Calculated properties

formula  method  remark  result
amorphous Si$_{0.92}$Y$_{0.08}$O$_{1.96}$  HSE06 hybrid DFT  a learned potential made the glass  computed bandgap with tail states 6.25 eV
amorphous Al59Si22Zr19 oxynitride with 50% N  r2SCAN with HSE06's shift  a learned potential made the glass  computed E$_{Tauc}$ 3.90 eV; n (λ = 633 nm) 2.048
amorphous Si13As8S79  r2SCAN+D3  a learned potential made the glass  energy of formation (E$_{form}$) -0.240 eV atom⁻¹
amorphous Ge$_{0.25}$Te$_{0.4}$Se$_{0.21}$S$_{0.14}$  r2SCAN with HSE06's shift  a learned potential made the glass  n (λ = 1550 nm) 3.425